Computed values

1. CuCd2GaS4 (space group Cm, no. 8), germanium dopant on a gallium site, 1 of 4 replaced: r2SCAN+rVV10 (remark: doubtful) net spin moment of the cell 0.333 μB, largest spin moment on one atom 0.057 μB
2. Ti2In5 (space group P4/mbm, no. 127), ruthenium dopant on an indium site (site 2 of 2), 1 of 20 replaced: GGA-PBEsol density of states within about 0.4 eV of the Fermi level 0.706 states/eV per atom
3. (11-20)-oriented ScPtNiGa surface (space group P-6m2, no. 187), 6.2 Å thick: r²SCAN work function 4.22 eV
4. (110)-oriented full-Heusler Ba2AuSb surface, 11.5 Å thick: HSE ionization energy 3.22 eV
5. M-type gadolinium orthotantalate, europium dopant on a gadolinium site, 1 of 4 replaced: r²SCAN net spin moment of the cell 27 μB, largest spin moment on one atom 6.751 μB
6. ScOCl (space group Pmmn), sheet, 3 layers: DFT-LDA (remark: doubtful) hole mass (harmonic mean over directions) 0.741 m_e
7. Ti2NbAl9 (space group C2/m), Ga substituting for Al (site 2 of 5), 1 in 27: r²SCAN density of states within about 0.4 eV of the Fermi level 0.329 states/eV per atom
8. MgCd3Hg2Te6 (space group P3m1), neutral Cd vacancy (site 1 of 3), 36-atom cell: HSE (remark: doubtful) net spin moment of the cell 0.000 μB